Calculations on [Ba(C2H3O2)(H2O)7]⁺ in aqueous solution (distorted dodecahedral, singlet, ligand bound by 1 carboxyl O; ligand, in any protonation state: acetate) with ωB97M-V/SMD//B3LYP-D4 with no outer waters yield a WBI of the Ba–O bond to the ligand's carboxyl group of 0.05 and a greatest Ba–Ow Wiberg index among the water ligands of 0.04.
Calculations on [Ba(C2H4NO2)(H2O)8]⁺ in aqueous solution (distorted tricapped trigonal prismatic, singlet, ligand bound by 1 carboxyl O; ligand, in any protonation state: glycinate) with ωB97M-V/SMD//B3LYP-D4 with no outer waters yield a WBI of the Ba–O bond to the ligand's carboxyl group of 0.04, a Ba–Ow Wiberg bond index (min) of 0.03 and a greatest Ba–Ow Wiberg index among the water ligands of 0.04.